DFT results

YCoO3 in Pnma by r2SCAN+U → elastic compliance constant s$_{11}$ at T = 0 K 4.87 1/TPa, elastic compliance constant s$_{22}$ at T = 0 K 3.04 1/TPa, elastic compliance constant s$_{33}$ at T = 0 K 4.63 1/TPa, elastic compliance constant s$_{12}$ at T = 0 K -0.87 1/TPa, elastic compliance constant s$_{13}$ at T = 0 K -2.31 1/TPa, elastic compliance constant s$_{23}$ at T = 0 K -0.74 1/TPa
ScAlO$_{3}$ perovskite in Pnma, No. 62 by DFT-r2SCAN → elastic compliance constant s$_{11}$ at T = 0 K 2.79 1/TPa, elastic compliance constant s$_{22}$ at T = 0 K 4.28 1/TPa, elastic compliance constant s$_{33}$ at T = 0 K 3.00 1/TPa, elastic compliance constant s$_{12}$ at T = 0 K -1.17 1/TPa, elastic compliance constant s$_{13}$ at T = 0 K -0.53 1/TPa, elastic compliance constant s$_{23}$ at T = 0 K -1.06 1/TPa
ordered Sn$_{0.25}$Ge$_{0.75}$O$_{2}$ in Immm, No. 71 by DFT-r2SCAN → elastic compliance constant s$_{11}$ at T = 0 K 2.47 1/TPa, elastic compliance constant s$_{22}$ at T = 0 K 2.56 1/TPa, elastic compliance constant s$_{33}$ at T = 0 K 2.45 1/TPa, elastic compliance constant s$_{12}$ at T = 0 K -1.01 1/TPa, elastic compliance constant s$_{13}$ at T = 0 K -0.77 1/TPa, elastic compliance constant s$_{23}$ at T = 0 K 0.32 1/TPa
TiCuSn in P63mc by DFT-r2SCAN → sum of the elastic compliance constants s$_{11}$ and s$_{12}$ at 0 K 4.82 1/TPa, elastic compliance constant s$_{13}$ at T = 0 K -3.34 1/TPa, elastic compliance constant s$_{33}$ at T = 0 K 15.2 1/TPa
WC-type RuB by DFT-r2SCAN → sum of the elastic compliance constants s$_{11}$ and s$_{12}$ at 0 K 1.52 1/TPa, elastic compliance constant s$_{13}$ at T = 0 K -0.34 1/TPa, elastic compliance constant s$_{33}$ at T = 0 K 1.50 1/TPa
VO in Pmmn by r2SCAN+U → elastic compliance constant s$_{11}$ at T = 0 K 3.84 1/TPa, elastic compliance constant s$_{22}$ at T = 0 K 2.53 1/TPa, elastic compliance constant s$_{33}$ at T = 0 K 5.02 1/TPa, elastic compliance constant s$_{12}$ at T = 0 K -0.21 1/TPa, elastic compliance constant s$_{13}$ at T = 0 K -2.30 1/TPa, elastic compliance constant s$_{23}$ at T = 0 K -0.28 1/TPa
α-Zn$_{3}$V$_{2}$O$_{8}$ by DFT-r2SCAN → elastic compliance constant s$_{11}$ at T = 0 K 8.41 1/TPa, elastic compliance constant s$_{22}$ at T = 0 K 6.52 1/TPa, elastic compliance constant s$_{33}$ at T = 0 K 9.15 1/TPa, elastic compliance constant s$_{12}$ at T = 0 K -0.67 1/TPa, elastic compliance constant s$_{13}$ at T = 0 K -4.15 1/TPa, elastic compliance constant s$_{23}$ at T = 0 K -3.28 1/TPa
Nb$_{5}$Pd$_{4}$P$_{4}$ in I4/m, No. 87 by DFT-r2SCAN → sum of the elastic compliance constants s$_{11}$ and s$_{12}$ at 0 K 4.10 1/TPa, elastic compliance constant s$_{13}$ at T = 0 K -2.11 1/TPa, elastic compliance constant s$_{33}$ at T = 0 K 5.35 1/TPa